[r2SCAN] Mo replacing Ti at the (113) twin boundary in C54-phase TiSi2, most stable site, one solute atom per 0.72 nm², with a the shortest axis and c the longest: minimum Mo-Si distance from the solute = 2.46 Å, minimum Mo-Ti distance from the solute = 3.12 Å, Bader charge of the Mo solute = 0.08 e, Voronoi cell volume of the Mo solute = 14.3 Å³